Calculated properties

crystal & space group & functional & remark & ΔH$_f$ [eV per atom] \\
\hline
Ca$_2$ZnCuO$_4$ & #65 & PBEsol & - & -1.99 \\
NbHfPt2Te8 & C2/m & rev-vdW-DF2 & doubtful: it includes the strain energy of another functional's geometry & -0.52 \\
Mn$_3$Ir & #139 & PBEsol & doubtful & -0.09 \\
Hf$_2$Ti$_4$AgSb & #6 & HSE06 & - & -0.12 \\
Co4Sb4SeS3 & R3 & rSCAN & doubtful: it includes the strain energy of another functional's geometry & -0.35 \\
SnV$_2$Te$_4$ & #12 & AM05 & doubtful: it includes the strain energy of another functional's geometry & -0.25 \\
ScAgNiGa & #187 & HSE06 & doubtful: it includes the strain energy of another functional's geometry & -0.43 \\
Hf2FeCd & P4/mmm & RPA@r2SCAN & doubtful: it includes the strain energy of another functional's geometry & -0.06 \\
Hf2TaCoSi4 & Pmm2 & MACE-MPA-0 (machine-learned potential) & - & -0.35 \\
Hf$_2$Fe$_2$Ir$_2$TlGa & #115 & PBEsol & - & -0.37 \\
Al$_3$CoNi & #156 & rSCAN & - & -0.53 \\
TaWNb2Si4P4 & I4mm & PBEsol & - & -0.65 \\